DFT results

rhombohedral KCaI₃ (R3̄, No. 148) | MS-PBEl | volume: 49.0 Å^3/atom